1. amorphous oxide of In and Ga in the atomic ratio 3:1, O atom (bonded to 2 In and 1 Ga; 3.75 Å from the defect) at interstitial H (charge -1; as H on metal; nearest metals In at 2.0 Å, In at 2.1 Å, In at 2.1 Å, In at 2.4 Å and In at 4.0 Å): HSE06 on r2SCAN geometries (remark: such values missed their lab check; a learned potential made the glass; usually not the lowest form at this charge) C_Q (e²qQ/h) of ¹⁷O 5.54 MHz
2. ordered Hf0.5Zr0.5O2 [Pc, No. 7], La–vacancy complex (LaHf–VO), polar orthorhombic phase, Hf and Zr in alternate (001) planes, charge 0, spin 1/2, on the O site with 2 Hf and 1 Zr at a mean 2.11 Å, about C1 symmetry, nucleus: Zr with 7 O at 2.04 to 2.27 Å, 3.53 Å from the atom with the most spin: r2SCAN on HSE06 geometries CQ(⁹¹Zr) 21.3 MHz, spin density integrated over the atom's Voronoi cell 0.008 electrons
3. fluorinated wurtzite ZnO(10-10) (F coverage 11.9 nm⁻²), surface Zn atom (bonded to O and F, and to C of the adsorbate; 0.1 Å below the adsorbate-free surface's top heavy atom) beside reacted InMe3 (split into C2H6In (on F and O) and CH3 (on Zn)), surface coverage 0.75 nm⁻²: HSE06 ΔSCF on r2SCAN+rVV10 geometries (remark: its lab check passed, but had no case like this; the surface is metastable, as it has a lower form; its calibration, in a metal, may not carry over; other products may be lower) BE(Zn 2p3/2) relative to E_vac of the surface prior to adsorption (single-line experimental calibration) 1028.70 eV
4. TiN [Fm-3m, No. 225], La diffusing by the vacancy mechanism, Ti-site substitutional–vacancy pair, vacancy also on the Ti site: r2SCAN Bader atomic charge of lanthanum in the transition-state configuration 1.58 e, transition-state lanthanum magnetic moment 0 μB, relaxation volume at the saddle point 20.3 Å3, nearest lanthanum-nitrogen distance at the transition state 2.27 angstrom